Calculated properties

Li2AuGe [F-43m], neutral Au-on-Li antisite (next to 4 Ge and 4 Li), 32-atom cell by PBEsol => near-Fermi-level density of states (DOS, window half-width ≈ 0.4 eV) 0.233 states/eV per atom
Hf2VAuC [P4/mmm], neutral Au-on-V antisite, 30-atom cell by N12 => near-Fermi-level density of states (DOS, window half-width ≈ 0.4 eV) 0.619 states/eV per atom, spin polarization near the Fermi level -3.53 %, total spin magnetic moment of the cell 3.311 μB, maximum atom-resolved spin moment 0.836 μB
tetragonal Nb3Pd2 [I4/mmm], neutral B_i defect, 25-atom cell by r2SCAN+D3(BJ)-ATM => near-Fermi-level density of states (DOS, window half-width ≈ 0.4 eV) 0.672 states/eV per atom
tetragonal Fe2ZnGa [P4/mmm], neutral V_Fe defect, 32-atom cell by r²SCAN => near-Fermi-level density of states (DOS, window half-width ≈ 0.4 eV) 0.505 states/eV per atom, spin polarization near the Fermi level -31.18 %, total spin magnetic moment of the cell 38.64 μB, maximum atom-resolved spin moment 2.780 μB
tetragonal Mg2ZrPt9 [P4/mmm], Ni_Pt defect (site 1 of 4), 1 in 18 by r²SCAN => near-Fermi-level density of states (DOS, window half-width ≈ 0.4 eV) 0.692 states/eV per atom
trigonal Ba3SrRu2O9 [P-3m1] by PBEsol => near-Fermi-level density of states (DOS, window half-width ≈ 0.4 eV) 0.598 states/eV per atom, maximum atom-resolved spin moment 0.000 μB
cubic ZrFeCo4 [F-43m], Al_Fe defect, 1 in 4 by r2SCAN+rVV10 => near-Fermi-level density of states (DOS, window half-width ≈ 0.4 eV) 0.901 states/eV per atom, spin polarization near the Fermi level -55.02 %, total spin magnetic moment of the cell 31.53 μB, maximum atom-resolved spin moment 3.091 μB
tetragonal ScPd6Sb [P4/mmm], neutral Sb_Sc defect, 32-atom cell by N12 => near-Fermi-level density of states (DOS, window half-width ≈ 0.4 eV) 0.438 states/eV per atom
Hf3C2Sb [P63/mmc], neutral Hf vacancy (3-fold site), 48-atom cell by r²SCAN => near-Fermi-level density of states (DOS, window half-width ≈ 0.4 eV) 0.319 states/eV per atom
monoclinic Fe5Ga [C2/m], In_Ga defect, 1 in 4 by r²SCAN => near-Fermi-level density of states (DOS, window half-width ≈ 0.4 eV) 0.555 states/eV per atom, spin polarization near the Fermi level -42.06 %, total spin magnetic moment of the cell 53.02 μB, maximum atom-resolved spin moment 2.860 μB
cubic VZn7 [Fm-3m], Hg_Zn defect (next to 12 Zn), 1 in 28 by LDA => near-Fermi-level density of states (DOS, window half-width ≈ 0.4 eV) 0.498 states/eV per atom, total spin magnetic moment of the cell 0.000 μB, maximum atom-resolved spin moment 0.000 μB
δ′-dititanium nitride [I4_1/amd], Ge_Ti defect, 1 in 20 by PBEsol => near-Fermi-level density of states (DOS, window half-width ≈ 0.4 eV) 0.549 states/eV per atom